formula	method	remark	result
a single Mo adatom on Co(0001) with Zr in a quarter of its top layer	RPBE	functionals disagree on its spin; the added element's arrangement is assumed	distance to the closest Co atom at the transition state for the easiest surface hop 2.10 Å; h<sub>TS</sub> of the easiest hop (zero at the clean surface's outermost atom) 1.16 Å; Bader charge in the transition state (TS) of the easiest hop -0.18 e; absolute Hirshfeld spin moment of the adatom at the saddle point of the easiest hop 0.61 Bohr magnetons
a single Ru adatom on one layer of pseudomorphic Co on Cu(111)	DFT (PBEsol)	the added element's arrangement is assumed	closest Co separation at the energetically most favourable adsorption site 2.29 Å; elevation above the unadsorbed surface's outermost atom at the energetically lowest site 1.61 Å; atoms-in-molecules (AIM) charge at the lowest-energy site -0.08 e; absolute value of the Hirshfeld-projected spin moment on the adatom, most stable site 1.85 Bohr magnetons; ΔE<sub>hcp</sub>-fcc -0.058 eV
single Mo adatom on bare CoSi2(111), ending in a Si-Co-Si trilayer	r2SCAN+rVV10	-	distance to the closest Co atom at the transition state for the easiest surface hop 2.31 Å; h<sub>TS</sub> of the easiest hop (zero at the clean surface's outermost atom) 1.49 Å; Bader charge in the transition state (TS) of the easiest hop 0.44 e; absolute Hirshfeld spin moment of the adatom at the saddle point of the easiest hop 2.75 Bohr magnetons
single Mo adatom on the Ta(110) surface whose outermost layer is one-quarter Co	DFT (PBEsol)	the adatom is metastable, as it's lower once it enters or rearranges the surface; the added element's arrangement is assumed	closest Co separation at the energetically most favourable adsorption site 2.26 Å; elevation above the unadsorbed surface's outermost atom at the energetically lowest site 1.18 Å; atoms-in-molecules (AIM) charge at the lowest-energy site -0.37 e; absolute value of the Hirshfeld-projected spin moment on the adatom, most stable site 0.00 Bohr magnetons
single Rh adatom on a pseudomorphic Co bilayer on Rh(111)	DFT (PBEsol)	the added element's arrangement is assumed	distance to the closest Co atom at the transition state for the easiest surface hop 2.31 Å; h<sub>TS</sub> of the easiest hop (zero at the clean surface's outermost atom) 1.49 Å; Bader charge in the transition state (TS) of the easiest hop -0.30 e; absolute Hirshfeld spin moment of the adatom at the saddle point of the easiest hop 1.10 Bohr magnetons
single Cu adatom on the Ru(0001) surface whose outermost layer is one-quarter Co	DFT (PBEsol)	the added element's arrangement is assumed	closest Co separation at the energetically most favourable adsorption site 2.35 Å; elevation above the unadsorbed surface's outermost atom at the energetically lowest site 1.81 Å; atoms-in-molecules (AIM) charge at the lowest-energy site 0.04 e; absolute value of the Hirshfeld-projected spin moment on the adatom, most stable site 0.01 Bohr magnetons
Mo self-adatom on Mo(110) with 25 at.% Co in the outermost layer	DFT (PBEsol)	the added element's arrangement is assumed	closest Co separation at the energetically most favourable adsorption site 2.25 Å; elevation above the unadsorbed surface's outermost atom at the energetically lowest site 1.41 Å; atoms-in-molecules (AIM) charge at the lowest-energy site 0.00 e; absolute value of the Hirshfeld-projected spin moment on the adatom, most stable site 0.03 Bohr magnetons